According to DFT (LDA), NdCd (Pm-3m) has a net spin moment of 2.0 μ_B/atom.